transition-state theory on r2SCAN+rVV10 gives the reaction [C4H7O]* + MoO2Cl2 → Cl* + [C4H7O]MoO2Cl* at a full inhibitor layer of butanal (bound by butanal → C4H7O* + ½ H2; 3.8 per nm²) on bare Ru(0001) (1.57 nm² cell, gas at 10 Pa) (remark: not checked against measurements; from a constrained structure, not a true saddle; the product can fall back, so it assumes a further step that takes 1 s; with estimated vibrations) a log10 of the site-normalised net rate (s⁻¹) at 250 °C, parallel reactions not considered of 3.7, a log10 of the site-normalised net rate (s⁻¹) at 400 °C, parallel reactions not considered of 0.3 and a log10 of the site-normalised net rate (s⁻¹) at 550 °C, parallel reactions not considered of -2.2.

transition-state theory on r2SCAN+rVV10 gives the reaction [C6H5N]H* + MoO2(acac)2 → [C6H5N]MoO2(acac)* + Hacac (MoO2(acac)2 = bis(acetylacetonato)dioxomolybdenum) at a full inhibitor layer of aniline (bound by aniline + OH* → C6H6N* + H2O; 4.5 per nm²), less one molecule per cell, on a-Al2O3 slab with 7.2 surface OH per nm² (1.11 nm² supercell, gas pressure 10 Pa) (remark: not checked against measurements; crowded by its periodic images; one patch of a glass that a learned potential made; the slab has a lower form; with estimated vibrations) a log10 of the site-normalised net rate (s⁻¹) at 150 °C, parallel reactions not considered of -12.6, a log10 of the site-normalised net rate (s⁻¹) at 250 °C, parallel reactions not considered of -11.1 and a log10 of the site-normalised net rate (s⁻¹) at 350 °C, parallel reactions not considered of -10.0.

transition-state theory on optB88-vdW//r2SCAN+rVV10 predicts that the reaction Mo(MeCp)(CO)2(NO) → O* + C8H7MoNO2* (Mo(MeCp)(CO)2(NO) = dicarbonyl(methylcyclopentadienyl)(nitrosyl)molybdenum) at a full inhibitor layer of bis(dimethylamino)dimethylsilane (bound by SiMe2(NMe2)2 → SiC4H12N* + C2H6N*; 1.1 per nm²) on clean (100) surface of TiN (1.78 nm² supercell, gas pressure 10 Pa) (remark: not checked against measurements; from a constrained structure, not a true saddle; its electronic state is in doubt; the rate leaves out the wait in a deeper state, so may be far too fast; the top may be a constrained point on the way into the layer; the top may be too high; with estimated vibrations) has a log10 of the site-normalised net rate (s⁻¹) at 150 °C, parallel reactions not considered of -0.3, a log10 of the site-normalised net rate (s⁻¹) at 250 °C, parallel reactions not considered of -0.4 and a log10 of the site-normalised net rate (s⁻¹) at 350 °C, parallel reactions not considered of -0.8.

transition-state theory on r2SCAN+rVV10 predicts that the reaction [C6H6N]* + WF6 → F* + [C6H6N]WF5* at a full inhibitor layer of aniline (bound by aniline → C6H6N* + ½ H2; 2.7 per nm²) on clean (110) facet of W (1.48 nm² supercell, gas pressure 10 Pa) (remark: not checked against measurements; from a constrained structure, not a true saddle; the adsorbed precursor is ionized, so this holds only at about one per cell; the product can fall back, so it assumes a further step that takes 1 s; with estimated vibrations) has a log10 of the site-normalised net rate (s⁻¹) at 250 °C, parallel reactions not considered of -4.0, a log10 of the site-normalised net rate (s⁻¹) at 400 °C, parallel reactions not considered of -5.9 and a log10 of the site-normalised net rate (s⁻¹) at 550 °C, parallel reactions not considered of -7.1.

transition-state theory on rev-vdW-DF2//r2SCAN+rVV10 gives the reaction O-[C3H9Si]* + Cu(hfac)2 → O-Cu(hfac)* + [C3H9Si]hfac (Cu(hfac)2 = bis(hexafluoroacetylacetonato)copper) at a full inhibitor layer of (dimethylamino)trimethylsilane (bound by SiMe3(NMe2) + H* → SiC3H9* + C2H7N; 2.8 per nm²) on amorphous SiO2 with 4.1 OH per nm² (1.45 nm² cell, gas at 10 Pa) (remark: not checked against measurements; crowded by its periodic images; one patch of a glass that a learned potential made; the slab has a lower form; with estimated vibrations) a log10 of the site-normalised net rate (s⁻¹) at 150 °C, parallel reactions not considered of -26.7, a log10 of the site-normalised net rate (s⁻¹) at 250 °C, parallel reactions not considered of -22.2 and a log10 of the site-normalised net rate (s⁻¹) at 350 °C, parallel reactions not considered of -19.1.

transition-state theory on rev-vdW-DF2//r2SCAN+rVV10 predicts that the reaction Ru(PhEt)(Et-chd) → Ru(PhEt)* + Et-chd* (Ru(PhEt)(Et-chd) = (1-ethyl-1,4-cyclohexadiene)(ethylbenzene)ruthenium) at a full inhibitor layer of butanethiol (bound by BuSH → C4H9S* + ½ H2; 6.1 per nm²), less one molecule per cell, on clean (111) facet of Cu (1.48 nm² supercell, gas pressure 10 Pa) (remark: not checked against measurements; a surface atom is drawn up, over an unknown barrier; from a constrained structure, not a true saddle; its electronic state is in doubt; the final products' energy is unknown; the inhibitors move aside, over an unknown barrier; with estimated vibrations) has a log10 of the site-normalised net rate (s⁻¹) at 150 °C, parallel reactions not considered of -41.1, a log10 of the site-normalised net rate (s⁻¹) at 250 °C, parallel reactions not considered of -33.1 and a log10 of the site-normalised net rate (s⁻¹) at 350 °C, parallel reactions not considered of -27.7.

transition-state theory on optB88-vdW//r2SCAN+rVV10 predicts that the reaction Mo(PhEt)2 → Mo(PhEt)* + PhEt (Mo(PhEt)2 = bis(ethylbenzene)molybdenum) on β-Si3N4(0001) with 6.0 OH and 6.0 NH per nm² (1.50 nm² cell, gas at 10 Pa) (remark: r2SCAN+rVV10 missed its lab check on sticking probabilities; a higher saddle may lie on the way; a lower path may exist; an upper limit; the final products' energy is unknown; the product isn't quite the equation's; the slab has a lower form; with estimated vibrations) has a log10 of the site-normalised net rate (s⁻¹) at 150 °C, parallel reactions not considered of -15.7, a log10 of the site-normalised net rate (s⁻¹) at 250 °C, parallel reactions not considered of -13.0, a log10 of the site-normalised net rate (s⁻¹) at 350 °C, parallel reactions not considered of -11.1 and a log10 of the site-normalised net rate (s⁻¹) at 450 °C, parallel reactions not considered of -9.8.

transition-state theory on ωB97M-V//r2SCAN+rVV10 predicts that the reaction HfCl4 → HfCl3* + Cl* at a full inhibitor layer of octylphosphonic acid (bound by OctPO3H2 + OH* → PC8H17O3* + H* + H2O; 5.0 per nm²) on amorphous HfO2 with 6.7 OH per nm² (1.19 nm² cell, gas at 10 Pa) (remark: not checked against measurements; from a constrained structure, not a true saddle; one patch of a glass that a learned potential made; the final products' energy is unknown; the reference layer relaxed to a lower form; with estimated vibrations) has a log10 of the site-normalised net rate (s⁻¹) at 150 °C, parallel reactions not considered of -30.3, a log10 of the site-normalised net rate (s⁻¹) at 250 °C, parallel reactions not considered of -24.8 and a log10 of the site-normalised net rate (s⁻¹) at 350 °C, parallel reactions not considered of -21.1.

transition-state theory on rev-vdW-DF2//r2SCAN+rVV10 predicts that the reaction [C5H4N]H* + Ru(EtCp)2 → [C5H4N]Ru(EtCp)* + EtCpH (Ru(EtCp)2 = bis(ethylcyclopentadienyl)ruthenium) at a full inhibitor layer of pyridine (bound by pyridine → C5H4N* + H*; 2.0 per nm²), less one molecule per cell, on amorphous MoO3 slab with a surface OH density of 4.1 per nm², modeling the native oxide on molybdenum (1.46 nm² supercell, gas pressure 10 Pa) (remark: not checked against measurements; a structure isn't fully relaxed; from a constrained structure, not a true saddle; one patch of a glass that a learned potential made; the separated products may be too high; with estimated vibrations) has a log10 of the site-normalised net rate (s⁻¹) at 150 °C, parallel reactions not considered of -28.4, a log10 of the site-normalised net rate (s⁻¹) at 250 °C, parallel reactions not considered of -23.2 and a log10 of the site-normalised net rate (s⁻¹) at 350 °C, parallel reactions not considered of -19.7.